Computed values

the zirconium titanium nitride ZrTiN₂ [R3̄m] was studied in LDA (remark: doubtful: it includes the strain energy of another functional's geometry), where its energy relative to the C2/m structure equals -2.87 meV/atom.
the magnesium zinc oxide Mg₃ZnO₄ [Pm3̄m] was studied in rigid-ion Morse (force field), where its energy relative to the C2/m structure equals 1.40 meV/atom.
cubic TiO₂ [Fm3̄m] was studied in PBE, where its energy relative to the C2/m structure equals 305.6 meV/atom.
Within MACE-MPA-0 (machine-learned potential), Ga2O3 [R3m] is found to have an energy relative to the C2/m structure of 83.21 meV/atom.
orthorhombic perovskite MgTiO₃ was studied in rigid-ion Morse (force field), where its energy relative to the C2/m structure equals -72.93 meV/atom.
Within r2SCAN, Mn₂P₂O₇ [C2/m] (initial structure: C2) (remark: not the ground state; doubtful: it includes the strain energy of another functional's geometry) is found to have an energy relative to the C2/m structure of 0.04 meV/atom.
Within MACE-MPA-0+D3(BJ) (machine-learned potential), the hafnium zirconium oxide HfZrO₄ [P2₁/c] is found to have an energy relative to the C2/m structure of -6.73 meV/atom.
Within PW91, the cobalt germanide CoGe [P6₃/mmc] (remark: doubtful: it includes the strain energy of another functional's geometry) is found to have an energy relative to the C2/m structure of 436.4 meV/atom.
the Mn-Fe compound MnFe₃ [P6̄m2] was studied in PBEsol (remark: doubtful: it includes the strain energy of another functional's geometry), where its energy relative to the C2/m structure equals -81.72 meV/atom.
Within PBE, ferroelectric LiNbO₃ [R3c] (starting from the monoclinic Cc structure) (remark: doubtful: it includes the strain energy of another functional's geometry) is found to have an energy relative to the C2/m structure of -46.12 meV/atom.
the niobium titanium oxide NbTi₃O₈ [P6₃mc] was studied in SevenNet-l3i5 (machine-learned potential), where its energy relative to the C2/m structure equals 63.66 meV/atom.
Within PBE, Bi [P4/nmm] (remark: doubtful: it includes the strain energy of another functional's geometry) is found to have an energy relative to the C2/m structure of -0.06 meV/atom.
Within PBE, tetragonal Bi₂Pd (remark: doubtful: it includes the strain energy of another functional's geometry) is found to have an energy relative to the C2/m structure of 26.37 meV/atom.
the aluminum oxide Al₂O₃ [R3̄] was studied in revPBE (remark: doubtful: it includes the strain energy of another functional's geometry), where its energy relative to the C2/m structure equals 37.56 meV/atom.
Within CHGNet 0.3.0 (machine-learned potential), trigonal Se [P3₂21] (remark: doubtful: it includes the strain energy of another functional's geometry) is found to have an energy relative to the C2/m structure of -179.4 meV/atom.
the Ni-Fe compound NiFe [Pm3̄m] was studied in PBEsol (remark: doubtful: it includes the strain energy of another functional's geometry), where its energy relative to the C2/m structure equals 103.7 meV/atom.
the tantalum sulfide Ta₂S₅ [Pbam] was studied in PBE, where its energy relative to the C2/m structure equals 13.74 meV/atom.
the aluminum tantalum oxide AlTaO₄ [Cmmm] was studied in CHGNet 0.3.0 (machine-learned potential), where its energy relative to the C2/m structure equals 33.04 meV/atom.
Within r2SCAN, the Ti-Cu compound TiCu [P4/mmm] (remark: doubtful: it includes the strain energy of another functional's geometry) is found to have an energy relative to the C2/m structure of -111.6 meV/atom.
As₂SeTe₂ [R3̄m] was studied in LDA (remark: doubtful: it includes the strain energy of another functional's geometry), where its energy relative to the C2/m structure equals -83.81 meV/atom.
the magnesium zinc oxide MgZnO₂ [R3̄m] was studied in PBE (remark: doubtful: it includes the strain energy of another functional's geometry), where its energy relative to the C2/m structure equals 3.19 meV/atom.
Within MACE-MPA-0 (machine-learned potential), the niobium oxide NbO₂ [Fm3̄m] is found to have an energy relative to the C2/m structure of 161.3 meV/atom.
Within PBEsol, the tantalum oxide Ta₂O₅ [I4/mmm] (remark: doubtful: it includes the strain energy of another functional's geometry) is found to have an energy relative to the C2/m structure of 130.1 meV/atom.
Within PBE, ilmenite CdSnO₃ [R3̄] is found to have an energy relative to the C2/m structure of -81.12 meV/atom.
the indium telluride InTe [P6₃/mmc] was studied in r2SCAN (remark: doubtful: it includes the strain energy of another functional's geometry), where its energy relative to the C2/m structure equals -68.25 meV/atom.
Within MACE-MPA-0 (machine-learned potential), the Cu-In compound CuIn₃ [P6₃/mmc] is found to have an energy relative to the C2/m structure of 68.28 meV/atom.
cubic SrRuO3 [Pm-3m] was studied in TPSS (remark: not the ground state; doubtful: it includes the strain energy of another functional's geometry), where its energy relative to the C2/m structure equals -10.49 meV/atom.
the bismuth iron oxide BiFeO₃ [R3c] was studied in r2SCAN (remark: not the ground state; doubtful), where its energy relative to the C2/m structure equals -14.00 meV/atom.
Te [P3₁21] was studied in LDA (remark: doubtful), where its energy relative to the C2/m structure equals -14.27 meV/atom.
Within r2SCAN, CoFe [R-3m] (remark: doubtful: it includes the strain energy of another functional's geometry) is found to have an energy relative to the C2/m structure of 170.4 meV/atom.
Within r2SCAN, CuAu-ordered GaAlN₂ [P4̄m2] is found to have an energy relative to the C2/m structure of -187.3 meV/atom.
Within PBE, ilmenite-type ZnTiO3 [R-3] (remark: doubtful: it includes the strain energy of another functional's geometry) is found to have an energy relative to the C2/m structure of -71.61 meV/atom.